First-principles data

| Formula | Space group | Case | Functional | Remark | Principal ¹⁴N hyperfine value (smallest in size) [MHz] | Principal ¹⁴N hyperfine value (middle in size) [MHz] | Principal ¹⁴N hyperfine value (largest in size) [MHz] | Core-polarization part of the isotropic ¹⁴N hyperfine coupling [MHz] |
|---|---|---|---|---|---|---|---|---|
| β-Si3N4 | P6_3/m, hexagonal | Fe at the Si position, charge -2, spin 2, about Cs symmetry, nucleus: N with 2 Si at 1.66 Å and 1 Fe at 1.97 Å, 1.97 Å from the atom with the most spin | HSE06 hybrid DFT | - | 2.31 | 2.67 | 4.11 | -0.46 |
| 2H-AlN | - | O in an interstitial position, charge -1, spin 1/2, about Cs symmetry, nucleus: N with 4 Al at 1.84 to 1.96 Å, 2.41 Å from the atom with the most spin | HSE06 hybrid DFT | this charge is never the stable one | 18.4 | 18.7 | 35.7 | -5.36 |
| sinoite (Si2N2O) | - | H in an interstitial position, charge 0, spin 1/2, about Cs symmetry, nucleus: N with 3 Si at 1.72 to 1.73 Å, 2.92 Å from the atom with the most spin, mean of 2 alike | HSE06 hybrid DFT | this charge is never the stable one | -0.12 | -0.13 | 1.36 | -0.31 |
| monoclinic HfO2 | P21/c | Al on Hf's site next to N on O's site, charge +3, spin 1/2, on the O site with 3 Hf at a mean 2.08 Å, about C1 symmetry, nucleus: N with 2 O at 1.30 to 1.35 Å, 1 Al at 1.92 Å and 1 Hf at 2.84 Å, part of the defect and with the most spin | HSE06 hybrid DFT | - | 6.21 | 7.38 | 110 | -33.7 |
| wurtzite GaN | - | vacancy on the Ga sublattice, charge 0, spin 3/2, about C3v symmetry, nucleus: N with 3 Ga at 1.92 Å, with the most spin, mean of 4 alike | HSE06 hybrid DFT | - | 2.21 | 2.23 | 33.6 | -10.8 |
| α-Al2O3 | - | N in an interstitial position, charge +2, spin 1/2, about C1 symmetry, nucleus: N with 2 O at 1.33 to 1.37 Å and 1 Al at 1.92 Å, part of the defect and with the most spin | HSE06 hybrid DFT | a lower, rearranged state exists | 7.77 | 9.86 | 141 | -43.4 |
| HfSiO4 | I41/amd | N on O's site next to a vacancy of O, charge +2, spin 1/2, about Cs symmetry, nucleus: N with 1 Si at 1.77 Å and 2 Hf at 2.20 to 2.26 Å, part of the defect and with the most spin | HSE06 hybrid DFT | - | -12.9 | -14.0 | 105 | -39.6 |
| h-BN | P6_3/mmc, hexagonal | H–vacancy complex (H_i–V_N), at the measured lattice, charge +1, spin 1/2, about Cs symmetry, nucleus: N with 3 B at 1.42 to 1.45 Å, 3.04 Å from the atom with the most spin, mean of 2 alike | HSE06 hybrid DFT | this charge is never the stable one | 1.48 | 1.70 | 4.49 | -0.79 |